Calculated properties

compound & space group & system & theory & remark & result \\
\hline
silicon (Si) & - & substitutional gold impurity neighboring a substitutional sulfur impurity, total magnetic moment 2 μB for q = +1 and 1 μB for q = 0 & DD-r2SCAN & the spin is unsure & mass-weighted structural difference ΔQ = (Σ m_i ΔR_i²)^½ between charge states +1 and 0 2.39 amu^½ Å; max. atomic displacement, +1/0 0.13 Å \\
amorphous In-Ga-Zn oxide (In:Ga:Zn = 3:2:1) & - & O atom (neighbours Zn at 2.09 Å (which has 4 O), In at 2.13 Å (6 O), In at 2.15 Å (5 O), In at 2.23 Å (6 O); 3.03 Å from the defect) at interstitial H (charge -1; as H on metal; nearest metals Zn at 1.7 Å, In at 2.0 Å, Ga at 3.0 Å, In at 3.3 Å and Zn at 3.4 Å) & LAK on r2SCAN geometries & such values missed their lab check; a learned potential made the glass; usually not the lowest form at this charge; includes a lasting rearrangement of the glass & oxygen-17 quadrupolar coupling C_Q 1.53 MHz; η (EFG) 0.73 \\
amorphous HfO2 with 6.7 F per nm² & - & ligand transfer F* + Ga(CH3)3 → CH3* + GaF(CH3)2, which hands CH3 to a top Hf atom (originally bonded to 5 F and 1 O), 1.19 nm² cell & HSE06-D3(BJ)//r2SCAN+rVV10 & r2SCAN+rVV10 missed its lab check on barriers; a higher saddle may lie on the way; a lower path may exist; one patch of a glass that a learned potential made; the barrier may be largely the molecule's release from another site; the saddle may be that of another motion; the surface is metastable, as it has a lower form & intrinsic barrier from the adsorbed state 1.62 eV; E_TS relative to the separated reactants 0.56 eV; reverse reaction barrier with the products still adsorbed 1.21 eV \\
inward diffusion of Si at the ferromagnetic Ni(100) surface & - & 1.8 Si atoms/nm², from its most stable site on the surface to that 2.15 to 4.3 Å deep & BEEF-vdW on rescaled rev-vdW-DF2 geometries & not checked against measurements; the saddle leads to a state with a displaced host atom & overall classical barrier height (ZPE excluded) 2.98 eV \\
a shorted capacitor of tetragonal (P4mm) PbZr0.5Ti0.5O3 (001) between TiC(001) electrodes & - & 16 cation planes thick, ending in (Zr,Ti)O2 below and PbO above, ordered alloy, rock-salt TiC strained to fit the film, abrupt single-domain model, at the bottom electrode & PBEsol on r2SCAN+rVV10 geometries & the same calculation in r2SCAN+rVV10 missed its lab check; the electrode is strained by up to 7.7%; carriers spilled into the film in r2SCAN+rVV10, so barriers and fields reflect a pinned band edge, not the interface; includes any change in the interface's bonding & n-type Schottky barrier for P away from the electrode relative to P toward it 0.91 eV \\
AlGa7As8 & F-43m, cubic & zinc incorporated on the aluminum sublattice, chemically ordered alloy & DD-RSH-CAM + a hydrogenic model with r2SCAN's band mass & spin-orbit coupling matters here, and is left out; this method missed its lab check & ε(0/-1) − E_v 0.04 eV; E_c − ε(0/-1) 1.67 eV \\
GaAs & F-43m & N on As's site at the Ga core of the 30° Shockley partial, Burgers vector 1/6⟨112⟩, line along ⟨110⟩, glide plane (111), core structure: glide set, with its core atoms paired along the line, one defect per 16.0 Å of line & DFT-r2SCAN & - & nearest-neighbor distance of N at the dislocation core, charge state 0 2.01 Å; Löwdin charge on N at the dislocation core in charge state 0 -0.73 e; distance of the lowest-energy site from the dislocation core centre, charge state 0 3.1 Å; excess Voronoi volume, in the undecorated dislocation core, of the lowest-energy site for defect charge 0 -0.4 % \\
aniline adsorbed on fluorinated MgO(111), with 13.1 bridging F per nm² & - & intact molecule, surface coverage 1.09 nm^-2 & r2SCAN+rVV10 & - & net atoms-in-molecules (Bader) charge on the adsorbate 0.04 e; change in vacuum level on adsorption 0.31 eV \\
otherwise bare AlSb(110) & - & reaction H2(g) + Cl* → H* + HCl(g) (exchange with a surface group; the molecule's H atom bonds to the surface group's Cl atom, and the rest of the molecule stays on the surface) at a surface Al atom, neighbouring Sb site occupied by H, cell area 1.61 nm² & RPBE//r2SCAN+rVV10 & not checked against measurements; that state lies past the path's highest saddle & reactant adsorption energy (negative if bound) 0.04 eV \\
reaction Rh(MeCp)(chd)* → Rh(chd)* + (MeCp)* on Rh(211) precovered with 7.9 NH per nm² & - & 1.78 nm² cell, chd: 1,3-cyclohexadiene & RPBE//rev-vdW-DF2 & getting through the layer probably has a higher barrier; the reactant is unbound in this method, so this means little & reaction barrier measured from the adsorbed reactant 2.24 eV \\
CH3C(C)CH3 adsorbed on Al/Ru-terminated RuAl(110) & - & - & RPBE//rev-vdW-DF2 & the same calculation in rev-vdW-DF2 missed its lab check & formation energy ΔE_f with respect to gaseous CH4 and H2 3.93 eV \\
diamond (carbon) & - & beryllium–vacancy pair, total magnetic moment 2 μB for q = -2 and 1 μB for q = -3 & HISS & an unsure charge correction; from an extrapolated curve; such barriers missed their lab check, and real ones can be far lower & classical electron-capture energy barrier from the crossing of the configuration-coordinate curves, initial charge -2 0.25 eV \\
amorphous Ga-Zn oxide (Ga:Zn = 1:5) & - & O atom (bonded to 4 Zn at 1.91 to 2.05 Å) (the lower in coupling of 2 such), defect-free, quenched sample 6 & DFT-r2SCAN & such values missed their lab check; a learned potential made the glass & oxygen-17 quadrupolar coupling C_Q 1.75 MHz; η (EFG) 0.76 \\
non-crystalline In–Ga–Zn oxide with [In]:[Ga]:[Zn] = 1:4:1 & - & In atom (bonded to 6 O; 3.90 Å from the defect) at interstitial H (charge -1; as H on metal; nearest metals Ga at 1.6 Å, Zn at 1.8 Å, Ga at 2.8 Å, Ga at 2.9 Å and Ga at 3.0 Å) & DFT-r2SCAN & not checked against measurements; a learned potential made the glass; usually not the lowest form at this charge; without the cell's charged background, about 0.2 eV higher per unit of positive charge; with the core hole its sign may differ & In 1s binding energy shift without final-state effects, relative to the In average in the defect-free film -0.63 eV; initial-state indium 1s core-electron binding energy minus that of the same atom without the defect -0.15 eV \\
HCOOH(a) → HCOO(a) + H(a) on the Mo(321) surface with a preadsorbed bromine density of 6.3 atoms/nm² & - & slab cell with a surface area of 1.11 nm² & harmonic transition-state theory on r2SCAN+rVV10//rev-vdW-DF2 & the same calculation in rev-vdW-DF2 missed its lab check on clean surfaces' barriers; any barrier to entering the layer is left out & log10 of the unblocked reaction probability per gas-surface encounter at 300 °C (no blocking by the layer) 0.0 \\
gaseous WH3 & - & name: tungsten trihydride & G0W0@ωB97X-D3(BJ)//ωB97X-D3(BJ) & not checked against measurements & ionisation energy of occupied level 1, counted from the highest, degenerate levels grouped 8.7 eV; ionisation energy of occupied level 2, counted from the highest, degenerate levels grouped 8.8 eV; ionisation energy of occupied level 3, counted from the highest, degenerate levels grouped 11.2 eV; ionisation energy of occupied level 4, counted from the highest, degenerate levels grouped 11.6 eV; ionisation energy of occupied level 5, counted from the highest, degenerate levels grouped 12.3 eV; ionisation energy of occupied level 6, counted from the highest, degenerate levels grouped 12.8 eV \\
vacant Ga site near the interface of pseudomorphic Al0.25Ga0.75N on GaN(0001) & - & 1.0 Å deep in Al0.25Ga0.75N, from interface 2 (N-polar (000-1) GaN against Al0.25Ga0.75N), 4-fold N coordinated & DFT-r2SCAN & one site in one model; a broken-symmetry spin state; the same calculation in HSE06 missed its lab check & U_eff = E(q+1) + E(q−1) − 2E(q) at q = 0 0.92 eV \\
amorphous In-Ga-Zn oxide (In:Ga:Zn = 4:1:1) & - & O atom (bonded to 4 In; 2.82 Å from the defect) at interstitial H (charge -1; as a hydroxyl; nearest metals Zn at 2.5 Å, In at 2.5 Å, In at 2.7 Å, In at 2.8 Å and In at 3.0 Å) & HSE06 on r2SCAN geometries & such values missed their lab check; a learned potential made the glass; metals trap two of the electrons, and in HSE06 such forms are almost never as stable as charge +1; includes a lasting rearrangement of the glass & oxygen-17 quadrupolar coupling C_Q 4.59 MHz \\
zinc blende SiGe & F-43m, cubic & niobium incorporated on the silicon sublattice, an ordered alloy, charge -1, spin 1, about Td symmetry, nucleus: Nb with 4 Ge at 2.53 Å, part of the defect and with the most spin & DFT-HSE06 & transition-metal guests' couplings missed their lab check; much of the isotropic part may be the PAW potential's error; the PAW potential put a test molecule's isotropic part far off; the orbital term is left out, and may be large & isotropic part of the ⁹³Nb hyperfine tensor -47.8 MHz \\
non-crystalline In–Ga–Zn oxide with [In]:[Ga]:[Zn] = 5:1:6 & - & O atom (bonded to 3 In and 1 Zn; 3.11 Å from the defect) at an O vacancy (charge +2; the missing O was bonded to 2 In and 2 Zn; nearest metals Zn at 2.1 Å, In at 2.2 Å, In at 2.3 Å, Zn at 2.4 Å and Zn at 3.2 Å) & DFT-r2SCAN & such values missed their lab check; a learned potential made the glass & oxygen-17 quadrupolar coupling C_Q 1.94 MHz; η (EFG) 0.74 \\
4H-SiC(0001), with one H on each top Si atom & - & reaction Si-H* + InMe3 → Si-InMe2* + CH4 (ligand exchange on a hydrogen-ended surface), A_cell = 0.98 nm² & transition-state theory on rev-vdW-DF2//r2SCAN+rVV10 & not checked against measurements; on the hexagonally stacked one of this polytype's two terraces & log10 of the pseudo-first-order rate constant (s⁻¹) for reaction of a free site with the gas at 1 Torr and 100 °C -17.0; log10 of the pseudo-first-order rate constant (s⁻¹) for reaction of a free site with the gas at 1 Torr and 200 °C -13.4; log10 of the pseudo-first-order rate constant (s⁻¹) for reaction of a free site with the gas at 1 Torr and 300 °C -11.1; log10 of the pseudo-first-order rate constant (s⁻¹) for reaction of a free site with the gas at 1 Torr and 400 °C -9.4; log10 of the first-order rate constant in s⁻¹ for barrier crossing from the adsorbed state at 100 °C -9.0; log10 of the first-order rate constant in s⁻¹ for barrier crossing from the adsorbed state at 200 °C -4.5 \\
ferroelectric lithium tantalate & - & boron incorporated on the lithium sublattice & DD-RSH-CAM & a charge may not be stable & E_c − ε(+2/+1) 0.85 eV \\
IGZO (InGaZnO4) & P2/m, monoclinic & oxygen vacancy defect, Ga and Zn ordered in rows, charge +1, spin 1/2, on the O site with 3 In and 1 Zn at a mean 2.12 Å, about Cs symmetry, nucleus: In with 6 O at 2.15 to 2.21 Å, 5.81 Å from the atom with the most spin & DFT-HSE06 & this charge is never the stable one; the isotropic part lacks core polarization & isotropic part of the ¹¹⁵In hyperfine interaction 46.4 MHz; b(¹¹⁵In) (A∥ = a + 2b) 0.41 MHz \\
fluorinated m-ZrO2(-111) with 18.0 F/nm² & - & reaction Zr(N2H4)* + 4 F* → Zr vacancy + ZrF4(N2H4)(g) at a top Zr atom (originally bonded to 6 F; already out on the surface, 6.4 Å from its lattice site), 1.33 nm² supercell with the surface rebuilt & RPBE//r2SCAN+rVV10 & not checked against measurements; a state may be metastable; includes a rearrangement of the surface; the surface has many rebuilt forms, and lower ones may exist; the surface is metastable, as it has a lower form & energy to desorb the etch product -0.28 eV \\
α-quartz germanium dioxide & P3121, trigonal & yttrium incorporated on the germanium sublattice, charge +1, spin 1, about C1 symmetry, nucleus: O with 1 Ge at 1.81 Å and 1 Y at 2.44 Å, 2.91 Å from the atom with the most spin & DFT-HSE06 & a lower, rearranged state exists; the ground state is unsure & integrated p spin density inside the atomic PAW sphere 0.727 electrons \\
α-cristobalite SiO2(101) with a single-silanol density of 4.9 nm⁻² & - & band of the N-C stretch of CH2 bonded to C and N (mixed with the N-C stretch of CH3 bonded to N; one mode per cell) at the reacting site before the step O-Hf(NEtMe)(OH)2* + H2O → O-Hf(OH)3* + HNEtMe (earlier: Hf(NEtMe)4 binds at O-H and loses NEtMe as HNEtMe, then H2O replaces the grafted group's NEtMe with OH, releasing HNEtMe (twice)), 1.6 nm² per periodic cell & r2SCAN+rVV10 & such values missed their lab check in r2SCAN+rVV10 & harmonic frequency 1168 cm⁻¹ \\
adsorbed Ag monomer on compressively strained Au(111) (3%, biaxial) & - & - & transition-state theory on RPBE with r2SCAN+rVV10's prefactor & not checked against measurements; only a scale, as the barrier is under 3 kT & site-to-site jump frequency per path along the easiest direction at 25 °C 3.8e+11 s⁻¹; site-to-site jump frequency per path along the easiest direction at 100 °C 4.9e+11 s⁻¹; site-to-site jump frequency per path along the easiest direction at 250 °C 6.6e+11 s⁻¹; site-to-site jump frequency per path along the easiest direction at 400 °C 7.9e+11 s⁻¹ \\
perovskite-type SrHfO3 in which cadmium replaces 1 of the strontium atoms in 8 formula units & - & equilibrium P-4m2 lattice, pseudocubic axes a, b, c from shortest to longest & r2SCAN+rVV10 & not checked against measurements & a-axis length 4.054 Å; cell length b 4.054 Å; lattice parameter c 4.077 Å; volume per f.u. 67.00 Å^3; average cation–anion–cation bond angle between linked octahedra 156.0 degrees \\
orthorhombic Pbcn (No. 60) HfO2 with Sr on 3.12% of the cation sublattice, compensating vacancies on 1.56% of the O sublattice and uncompensated vacancies on another 1.56% of the O sublattice & - & stress-free, Hf31SrO62 SQS supercell, one configuration & HSE06 on r2SCAN+rVV10 geometries & not checked against measurements & calculated band gap E_g (counting any defect levels) 2.45 eV \\
hydroxylated monoclinic ZrO2(-111), with 4.5 bridging OH per nm² & - & reaction O-Zr(C5H5)(NMe2)2* + OH → O-Zr(C5H5)(NMe2)(OH)* + NMe2 (ligand's substitution by a radical; following O-H* + ZrCp(NMe2)3 → O-Zr(C5H5)(NMe2)2* + HNMe2; the grafted Zr is bonded to two O of the surface), 1.33 nm² cell & r2SCAN+rVV10 & not checked against measurements & overall reaction energy, from separated reactants to separated products -2.22 eV \\
hafnium at the (10-12)[1-210] symmetric tilt grain boundary in hcp ruthenium & - & solute swapped for a Ru atom 3.4 Å from the plane of the boundary, one per 0.69 nm² of boundary area & DFT-r2SCAN & this method missed its lab check & ΔE_seg (bulk Ru substitutional reference, negative = exothermic segregation) -0.25 eV \\
interstitial Ag in amorphous TiO2 & - & E_F at midgap & r2SCAN+rVV10 on r2SCAN geometries & not checked against measurements; a learned potential made the glass & equilibrium charge state 1 e \\